Calculated properties

[PBEsol] SnAu2SbBi2 (Cm), at 3 GPa: maximum distance from Sn to its first-shell neighbors = 3.422 Å, ΔV/V = -3.815 %
[HSE06] calcium orthostannate (#55), +2% isotropic strain within the (100) plane: maximum distance from Sn to its first-shell neighbors = 2.158 Å, out-of-plane strain normal to (100) = -1.125 %
[r2SCAN+rVV10] PbSnS2 (Amm2), +1% biaxial strain in the (001) plane: maximum distance from Sn to its first-shell neighbors = 2.520 Å, out-of-plane strain normal to (001) = -0.439 %
[r2SCAN] Sn3Ge2 (Imm2), -1% uniaxial strain along [001]: maximum distance from Sn to its first-shell neighbors = 2.824 Å, average Poisson strain = 0.304 %
[r2SCAN] Ir2SnPb7 (#8), +1% isotropic strain within the (001) plane: maximum distance from Sn to its first-shell neighbors = 2.722 Å, out-of-plane strain normal to (001) = -0.674 %
[r2SCAN] Pb3SnSe3Te (#38), -2% isotropic strain within the (001) plane: maximum distance from Sn to its first-shell neighbors = 3.141 Å, out-of-plane strain normal to (001) = 1.458 %
[HSE06+D3] tin monoxide (#64): maximum distance from Sn to its first-shell neighbors = 2.405 Å
[rev-vdW-DF2] tin monosulfide (#44), under uniaxial strain of -2% in the [001] direction: maximum distance from Sn to its first-shell neighbors = 2.908 Å, average Poisson strain = 0.634 %
[r2SCAN] ZnSnGePAs (#1), +2% isotropic strain within the (001) plane: maximum distance from Sn to its first-shell neighbors = 2.708 Å, out-of-plane strain normal to (001) = -0.980 %
[r2SCAN+D3(BJ)] ordered SnS1.5Se0.5 (#12), +2% isotropic strain within the (001) plane: maximum distance from Sn to its first-shell neighbors = 2.699 Å, out-of-plane strain normal to (001) = -1.227 %
[HSE06] alpha-PbO2-type SnO2 (Pbcn), -2.4% uniaxial strain along [001]: maximum distance from Sn to its first-shell neighbors = 2.115 Å, average Poisson strain = 0.790 %
[r2SCAN] Cu5Sn (#65), at 16 gigapascals: maximum distance from Sn to its first-shell neighbors = 2.623 Å, ΔV/V = -8.795 %
[r2SCAN] HfZrSn2S8 (#12), -1.2% isotropic strain within the (001) plane: maximum distance from Sn to its first-shell neighbors = 2.613 Å, out-of-plane strain normal to (001) = 0.518 %
[r2SCAN] Au2CuSn4 (#12), at 1.5 gigapascals: maximum distance from Sn to its first-shell neighbors = 3.345 Å, ΔV/V = -1.931 %
[r2SCAN] η-AuSn4 (Ccce), +1% biaxial strain in the (001) plane: maximum distance from Sn to its first-shell neighbors = 3.085 Å, out-of-plane strain normal to (001) = -0.932 %
[r2SCAN+D3(BJ)] Ti2SnPtS8 (#10), +0.5% isotropic strain within the (001) plane: maximum distance from Sn to its first-shell neighbors = 2.572 Å, out-of-plane strain normal to (001) = -0.451 %